Computed values

formula  symmetry  case  theory  remark  defect formation energy [eV]
ordered Si0.5Ge0.5  #1  neutral Ge vacancy defect (site 1 of 6), supercell size: 24 atoms, chemical potential limit: Si-rich  PBE  doubtful: the cell, or its vacuum, may be too small for this result  2.7
cubic BaZrO3  Pm-3m  neutral Ba-on-Zr antisite, 35-atom cell, from the pure elements  PBE  -  9.3